{"formula": "zero-bias MIM junction of FE Hf0.5Zr0.5O2(001) (Pca2_1) with Mo(110) on both sides", "case": "8 cation planes thick, ordered alloy, bcc Mo strained to fit the film, abrupt single-domain model, polarization counted from cubic fluorite, with Ta in place of all the outermost cations and 1/2 O added for each outermost cation at its top interface, polarized away from the top interface", "xc": "RPBE on r²SCAN+rVV10 geometries", "remark": "not checked against measurements", "change in conduction band offset at the top electrode relative to the stoichiometric interface [eV]": 0.51}
{"formula": "wurtzite-phase AlN(0001) layer between two platinum (111) contacts held at the same potential", "case": "8 cation planes thick, fcc Pt strained to fit the film, abrupt single-domain model, with 1/3 N removed and 1/3 O added for each outermost cation at its top interface, polarized away from the top interface", "xc": "TASK on r²SCAN+rVV10 geometries", "remark": "not checked against measurements; an electrode reconstructed; an electrode reconstructed in the reference capacitor", "change in conduction band offset at the top electrode relative to the stoichiometric interface [eV]": -0.09}
{"formula": "ferroelectric t-PbTiO3(001) (P4mm) between (001)-oriented platinum plates with no voltage across them", "case": "17 cation planes thick, ending in PbO, fcc Pt strained to fit the film, abrupt single-domain model, with Ba in place of all the outermost cations at its top interface, polarized away from the top interface", "xc": "RPBE on r²SCAN+rVV10 geometries", "remark": "not checked against measurements", "change in conduction band offset at the top electrode relative to the stoichiometric interface [eV]": 0.20}
{"formula": "ferroelectric Pca2_1 Hf0.5Zr0.5O2(001) film sandwiched between Ta-terminated TaN(111) electrodes under short-circuit conditions", "case": "8 cation planes thick, ordered alloy, rock-salt TaN strained to fit the film, abrupt single-domain model, polarization counted from cubic fluorite, with 1/2 O added and 1/2 H added for each outermost cation at its top interface, polarized away from the top interface", "xc": "r²SCAN+rVV10", "remark": "not checked against measurements; an electrode reconstructed; an electrode reconstructed in the reference capacitor", "change in conduction band offset at the top electrode relative to the stoichiometric interface [eV]": -0.73}
{"formula": "zero-bias MIM junction of FE ZrO2(111) (Pca2_1) with Ru(0001) on both sides", "case": "6 cation planes thick, hcp Ru strained to fit the film, abrupt single-domain model, polarization counted from cubic fluorite, with 1/2 O added and 1/2 H added for each outermost cation at its top interface, polarized toward the top interface", "xc": "TASK on r²SCAN+rVV10 geometries", "remark": "not checked against measurements", "change in conduction band offset at the top electrode relative to the stoichiometric interface [eV]": 0.53}
{"formula": "wurtzite-phase Al0.67Sc0.33N(0001) layer between two platinum (111) contacts held at the same potential", "case": "8 cation planes thick, ordered alloy with zigzag chains of the rarer cation, fcc Pt strained to fit the film, abrupt single-domain model, with Sc in place of all the outermost cations at its top interface, polarized away from the top interface", "xc": "PBEsol on r²SCAN+rVV10 geometries", "remark": "not checked against measurements", "change in conduction band offset at the top electrode relative to the stoichiometric interface [eV]": 0.39}
{"formula": "zero-bias MIM junction of FE Hf0.5Zr0.5O2(001) (Pca2_1) with W(110) on both sides", "case": "8 cation planes thick, ordered alloy, bcc W strained to fit the film, abrupt single-domain model, polarization counted from cubic fluorite, with 1/2 N added for each outermost cation at its top interface, polarized toward the top interface", "xc": "r²SCAN+rVV10", "remark": "not checked against measurements", "change in conduction band offset at the top electrode relative to the stoichiometric interface [eV]": -0.08}